Computed values

Q: What does r²SCAN give for Sc2Pd2In (P4/mbm, tetragonal)?
A: The mean Bader charge on scandium atoms is 1.60 e, the mean Bader charge on palladium atoms is -1.41 e and the mean Bader charge on indium atoms is -0.38 e.

Task: estimate the r2SCAN+U result for LiBiCu2O4 (P4/nmm, tetragonal).
Answer: mean Bader charge on lithium atoms 0.89 e, mean Bader charge on bismuth atoms 1.71 e, mean Bader charge on copper atoms 1.10 e and mean Bader charge on oxygen atoms -1.20 e

Task: estimate the r²SCAN result for Hf3Si (I4/mmm).
Answer: mean Bader charge on hafnium atoms 0.55 e and mean Bader charge on silicon atoms -1.66 e

Q: What does r2SCAN+U give for Ho2CuB8O16 (Pbam, orthorhombic)?
A: The mean Bader charge on holmium atoms is 2.32 e, the mean Bader charge on copper atoms is 1.30 e, the mean Bader charge on boron atoms is 2.44 e and the mean Bader charge on oxygen atoms is -1.59 e.

Q: What does r2SCAN+rVV10 give for Ba4PbBr10 (Immm, orthorhombic)?
A: The mean Bader charge on barium atoms is 1.58 e, the mean Bader charge on lead atoms is 1.28 e and the mean Bader charge on bromine atoms is -0.76 e.

Task: estimate the r²SCAN result for Hf5O2 (C2/c, monoclinic).
Answer: mean Bader charge on hafnium atoms 0.60 e and mean Bader charge on oxygen atoms -1.51 e

Q: What does r2SCAN+rVV10 give for C8H5NO (P2_1/c, monoclinic)?
A: The mean Bader charge on carbon atoms is 0.25 e, the mean Bader charge on hydrogen atoms is 0.10 e, the mean Bader charge on oxygen atoms is -1.18 e and the mean Bader charge on nitrogen atoms is -1.29 e.

Task: estimate the r²SCAN result for Ca3AgZn2 (P4/mmm, tetragonal).
Answer: mean Bader charge on calcium atoms 1.30 e, mean Bader charge on silver atoms -1.32 e and mean Bader charge on zinc atoms -1.30 e

Task: estimate the r2SCAN+rVV10 result for HgGeI2 (R3m, rhombohedral).
Answer: mean Bader charge on mercury atoms -0.01 e, mean Bader charge on germanium atoms 0.73 e and mean Bader charge on iodine atoms -0.36 e

Task: estimate the r2SCAN+rVV10 result for W2MoSe4S2 (P3m1).
Answer: mean Bader charge on tungsten atoms 1.32 e, mean Bader charge on molybdenum atoms 1.04 e, mean Bader charge on selenium atoms -0.55 e and mean Bader charge on sulfur atoms -0.75 e

Q: What does r²SCAN give for ZnIn4Sn (P21/c)?
A: The mean Bader charge on zinc atoms is -0.18 e, the mean Bader charge on indium atoms is 0.10 e and the mean Bader charge on tin atoms is -0.21 e.

Task: estimate the r²SCAN result for Pd3Au2Al4 (C2/m).
Answer: mean Bader charge on palladium atoms -1.25 e, mean Bader charge on gold atoms -1.77 e and mean Bader charge on aluminum atoms 1.82 e

Task: estimate the r²SCAN result for Nb5Si (Cmmm, orthorhombic).
Answer: mean Bader charge on niobium atoms 0.24 e and mean Bader charge on silicon atoms -1.18 e

Q: What does r2SCAN+rVV10 give for cubic rubidium lead trichloride?
A: The mean Bader charge on rubidium atoms is 0.92 e, the mean Bader charge on lead atoms is 1.32 e and the mean Bader charge on chlorine atoms is -0.75 e.

Task: estimate the r2SCAN+rVV10 result for C16H17ClO4 (P-1).
Answer: mean Bader charge on carbon atoms 0.24 e, mean Bader charge on hydrogen atoms 0.06 e, mean Bader charge on oxygen atoms -1.16 e and mean Bader charge on chlorine atoms -0.26 e

Task: estimate the r²SCAN result for Sc12MgAl3 (P4/mmm, tetragonal).
Answer: mean Bader charge on scandium atoms 0.77 e, mean Bader charge on magnesium atoms -1.15 e and mean Bader charge on aluminum atoms -2.40 e

Task: estimate the r²SCAN result for Fe5RhAl6 (Cmmm, orthorhombic).
Answer: mean Bader charge on iron atoms -1.37 e, mean Bader charge on rhodium atoms -2.85 e and mean Bader charge on aluminum atoms 1.62 e

Task: estimate the r²SCAN result for Fe3Co (Imma, orthorhombic).
Answer: mean Bader charge on iron atoms 0.07 e and mean Bader charge on cobalt atoms -0.20 e

Q: What does r²SCAN give for Sc3IrGa3 (C2/m, monoclinic)?
A: The mean Bader charge on scandium atoms is 1.57 e, the mean Bader charge on iridium atoms is -1.93 e and the mean Bader charge on gallium atoms is -0.92 e.

Task: estimate the r2SCAN+U result for CaMnTi(PO4)3 (Cc, monoclinic).
Answer: mean Bader charge on calcium atoms 1.69 e, mean Bader charge on manganese atoms 2.00 e, mean Bader charge on titanium atoms 2.50 e, mean Bader charge on phosphorus atoms 3.90 e and mean Bader charge on oxygen atoms -1.49 e

Task: estimate the r2SCAN+rVV10 result for C3H4N4Na2O7 (C2/c, monoclinic).
Answer: mean Bader charge on sodium atoms 0.90 e, mean Bader charge on carbon atoms 0.92 e, mean Bader charge on oxygen atoms -0.88 e, mean Bader charge on nitrogen atoms -0.22 e and mean Bader charge on hydrogen atoms 0.62 e

Q: What does r2SCAN+rVV10 give for C12H20Si2 (C222_1, orthorhombic)?
A: The mean Bader charge on silicon atoms is 2.16 e, the mean Bader charge on carbon atoms is -0.42 e and the mean Bader charge on hydrogen atoms is 0.03 e.

Task: estimate the r²SCAN result for TaIrCu (Imm2).
Answer: mean Bader charge on tantalum atoms 1.36 e, mean Bader charge on iridium atoms -1.21 e and mean Bader charge on copper atoms -0.15 e

Task: estimate the r²SCAN result for Sr4Pt3Ge (Pmm2, orthorhombic).
Answer: mean Bader charge on strontium atoms 1.35 e, mean Bader charge on platinum atoms -1.51 e and mean Bader charge on germanium atoms -0.86 e